{"compound": "dimerized Si(100)-(2×1) with one terminal Si-F bond per dimer atom", "system": "etch step (*Si)2SnF2 + HF(g) → (*Si)SnF3 + *SiH (HF breaking the Sn-Si back bond; once the site has reacted with 1 F2; Sn in place of the reacting Si atom), 1.18 nm² surface cell", "method": "HSE06-D3(BJ)//r²SCAN+rVV10", "remark": "r2SCAN+rVV10 missed its lab check on barriers", "activation barrier (from the adsorbed state) [eV]": 1.73, "transition-state energy (relative to the separated reactants) [eV]": 1.39, "reverse barrier [eV]": 1.29}
{"compound": "2×1-reconstructed Si(001), otherwise H-terminated", "system": "reaction H2O(g) → OH* + H* (dissociative adsorption) at the two atoms of one dimer (bare Ge and bare Ge), 2.36 nm² surface cell", "method": "RPBE//r²SCAN+rVV10", "remark": "r2SCAN+rVV10 missed its lab check on barriers", "activation barrier (from the adsorbed state) [eV]": 0.80, "transition-state energy (relative to the separated reactants) [eV]": 0.56, "reverse barrier [eV]": 1.47}
{"compound": "a-SiO2 slab with 4.1 surface OH per nm²", "system": "reaction O-H* + SiMe3(OMe) → O-SiMe3* + MeOH (SiMe3(OMe) = methoxytrimethylsilane), 1.45 nm² supercell", "method": "HSE06-D3(BJ)//r²SCAN+rVV10", "remark": "r2SCAN+rVV10 missed its lab check on barriers; one patch of a glass that a learned potential made; the slab has a lower form", "activation barrier (from the adsorbed state) [eV]": 1.54, "transition-state energy (relative to the separated reactants) [eV]": 0.41}
{"compound": "amorphous Si3N4 with 4.3 NH2 and 4.3 NH per nm², carrying the product of N-H* + Mo(NtBu)2(NMe2)2 → N-Mo(NtBu)2(NMe2)* + HNMe2", "system": "reaction Mo(NtBu)2(NMe2)* + H2 → MoH(NtBu)2* + HNMe2, 2.33 nm² cell", "method": "HSE06-D3(BJ)//r²SCAN+rVV10", "remark": "not checked against measurements; its edge-sharing tetrahedra may be unusually reactive; one patch of a glass that a learned potential made; the adsorbed and transition states count from slightly different forms of the surface; the reference surface relaxed to a lower form; the slab has a lower form", "activation barrier (from the adsorbed state) [eV]": 1.38}
{"compound": "Ru(0001) with 1.0 O/nm² on the terrace", "system": "etch step *RuO2 + *O → RuO3(g) (the Ru is an adatom, and takes O from the terrace), 1.01 nm² surface cell", "method": "rev-vdW-DF2//r²SCAN+rVV10", "remark": "not checked against measurements; a higher saddle may lie on the way; its electronic state is in doubt", "activation barrier [eV]": 1.12, "reverse barrier (from the adsorbed products) [eV]": 0.02, "overall barrier (largest rise from any state to a later one, desorption included) [eV]": 5.48}
{"compound": "clean TiN (100) facet", "system": "reaction Mo(NMe2)4 → Mo(NMe2)3* + NMe2* (Mo(NMe2)4 = tetrakis(dimethylamido)molybdenum), 1.16 nm² supercell", "method": "rev-vdW-DF2//r²SCAN+rVV10", "remark": "r2SCAN+rVV10 missed its lab check on barriers; a higher saddle may lie on the way; a structure isn't fully relaxed; crowded by its periodic images; the path was followed in a higher electronic state", "activation barrier (from the adsorbed state) [eV]": 0.67, "transition-state energy (relative to the separated reactants) [eV]": -1.83}